First-principles data

BaCdAg2Zn (space group F222)
functional: HISS
lowest optical phonon at the zone centre (negative if imaginary): 48.09 cm⁻¹

Si2Ge3 (space group Imma)
functional: hybrid DFT (HSE06)
computed smallest direct gap: 0.990 eV

RhPd (space group I4_1/amd)
functional: DFT (r2SCAN)
remark: without LO-TO splitting
highest zone-center phonon: 234 cm⁻¹

C40 vanadium disilicide (space group P6_222), uniaxial strain ε = -1.2% along [11-20]
functional: DFT (PBEsol)
density of states within about 0.2 eV of the Fermi level: 0.592 states/eV per atom
energy relative to the unstrained cell: 2.224 meV/atom
uniaxial stress, positive in tension: -4.743 GPa

Na3LiZr2Se6 (space group C2/m)
functional: DD-r²SCANH
computed band gap: 2.47 eV

K2CaH3F (space group Immm), biaxial ε∥ = -0.5%, (001) plane
functional: DD-r²SCANH
computed band gap: 6.41 eV

RhSi2 (space group Fm-3m)
functional: vdW-DF2
elastic Debye temperature: 150.1 K

W2Ni (space group Cmmm)
functional: DFT (r2SCAN)
density: 16.76 g/cm³
mean distance to the nearest neighbour: 2.631 Å
lattice constant a: 3.829 Å
lattice constant b: 11.65 Å
lattice constant c: 3.787 Å
mean distance from the Ni site to its 8 nearest neighbours: 2.647 Å